DFT results

| Compound | Symmetry | Theory | Formation enthalpy [eV per atom] |
|---|---|---|---|
| orthorhombic indium gallium aluminum arsenide (In₂Ga₄AlAs₇) | Imm2, orthorhombic | PET-OMat-S+D3(BJ) (machine-learned potential) | -0.3 |
| trigonal molybdenum niobium nitride (MoNb₂N₃) | P-3m1, trigonal | PBE | -0.7 |
| Sc4O3S3 | P2/m | r²SCAN | -2.7 |
| Ga2AsSb | P3m1 | PBE | -0.2 |